Calculated properties

Calculations on free holes in AsCaRb (#129) with HSE06 with spin–orbit coupling yield a Seebeck coefficient (1e+18 cm⁻³ doping, 300 K) of 767 μV/K, a Seebeck coefficient (1e+19 cm⁻³ doping, 300 K) of 568 μV/K, a Seebeck coefficient (1e+20 cm⁻³ doping, 300 K) of 371 μV/K and a Seebeck coefficient (1e+21 cm⁻³ doping, 300 K) of 179 μV/K.

With r2SCAN+rVV10, we obtain for ordered Hg0.25Zn0.75Te (#31) (at 300 K) a force from third-order IFCs as % of that from second-order IFCs at classical thermal displacements of 23, a 100 × τ_4ph⁻¹/τ_total⁻¹ for heat-carrying modes of 23 and a coherences' conductivity κC as a percentage of total lattice thermal conductivity of 4.

With r2SCAN+rVV10, we obtain for PS2ScSe2 (#2) a F_vib including zero-point energy at 50 K of 42 meV atom⁻¹, a F_vib including zero-point energy at 100 K of 38 meV atom⁻¹, a F_vib including zero-point energy at 200 K of 22 meV atom⁻¹, a F_vib including zero-point energy at 298 K of -5 meV atom⁻¹, a F_vib including zero-point energy at 600 K of -126 meV atom⁻¹ and a F_vib including zero-point energy at 1000 K of -345 meV atom⁻¹.

With r2SCAN, we obtain for strontium orthoborate (#167) an electron-phonon contribution to the band gap temperature coefficient at 300 K (fixed lattice) of -1.16 meV/K, an explicit (electron-phonon) part of the zero-point shift of Eg of -596 meV and an electron-phonon renormalization of the band gap at 300 K (fixed lattice) of -805 meV.